{"formula": "CuAsTe2", "sg": "#160", "xc": "DFT-HSE06", "atomic volume [Å3/atom]": 26.1}